{"formula": "Si(111), with one H on each top Si atom, after adsorbing 5.2 H per nm²", "case": "1.15 nm² cell", "xc": "r2SCAN+rVV10", "remark": "a rebuilt layer, which a real surface needn't reach; from a provisional projection", "average ICOHP of the H-Si bonds for added H coordinated to 1 Si [eV]": -6.16, "ICOBI bond index of the H–Si bonds, averaged over added H with Si coordination number 1": 0.94}